Crystal, Space group, System, Functional, Mean density of states in a window of roughly ±0.2 eV centred on E_F [states/eV per atom]
Ti2Ru3Ga, P-3m1, "(10-10) facet, 7.4 Å thick film", MS-B86bl, 0.558